Calculated properties

WTa2S4Se2 (P-6m2); r2SCAN+D3(BJ); density of states within about 0.2 eV of the Fermi level 0.567 states/eV per atom
rutile-type RuO2; PBEsol+SOC; density of states within about 0.2 eV of the Fermi level 0.596 states/eV per atom
Ni3PdB2 (Fmm2), ε_[100] = +1%, uniaxial; PBEsol; density of states within about 0.2 eV of the Fermi level 0.565 states/eV per atom; energy relative to the unstrained cell 0.646 meV/atom; uniaxial stress, positive in tension 2.481 GPa
Mo5Ta3 (Imm2), at 4 gigapascals; PBEsol; density of states within about 0.2 eV of the Fermi level 0.480 states/eV per atom
MgSr (Pm-3m); BLYP; density of states within about 0.2 eV of the Fermi level 0.832 states/eV per atom; mean Fermi velocity 4.835 10⁵ m/s; shear modulus (Hill average) 12.58 GPa; Young's modulus (Hill average) 31.01 GPa; elastic constant C11 31.35 GPa; elastic constant C12 13.30 GPa
FeAl5V2 (Cmmm), at 5 gigapascals; r2SCAN; density of states within about 0.2 eV of the Fermi level 0.290 states/eV per atom; spin polarisation near the Fermi level -73.85 %; largest spin moment on one atom 2.815 μB
InNi2Ti2 (P4/mbm); TASK; density of states within about 0.2 eV of the Fermi level 0.482 states/eV per atom
BiGaO (R-3m); r2SCAN+rVV10; density of states within about 0.2 eV of the Fermi level 0.324 states/eV per atom
NiAu5Sb (P4/mmm), lattice fixed to that of Au5NiAs; vdW-DF3-opt1; density of states within about 0.2 eV of the Fermi level 0.471 states/eV per atom
MoTa4Zr (Amm2), (010)-plane biaxial strain: +3%; r2SCAN; density of states within about 0.2 eV of the Fermi level 1.168 states/eV per atom; energy relative to the unstrained cell 17.52 meV/atom; mean in-plane stress, positive in tension 4.787 GPa
Nb2TaN3 (Immm), at 6 gigapascals; r2SCAN; density of states within about 0.2 eV of the Fermi level 0.432 states/eV per atom
ZrTe (Fm-3m); rMS-RPBEl; density of states within about 0.2 eV of the Fermi level 1.004 states/eV per atom; mean Fermi velocity 5.932 10⁵ m/s; energy relative to the P-6m2 structure 452.9 meV/atom